Si(111), with one H on each top Si atom, etch step (*Si)GeHCl2 + H2O(g) → *SiH + GeHCl2(OH)(g) (H2O breaking the last Ge-Si back bond), 1.15 nm² cell | r2SCAN+rVV10 (remark: not checked against measurements) | adsorption energy E_ads before reaction (negative = exothermic): -0.27 eV | energy of the separated products relative to the separated reactants: 0.27 eV | reaction energy ΔE_r (free reactants to adsorbed products, desorption excluded): 0.03 eV | E_des of the gaseous product: 0.24 eV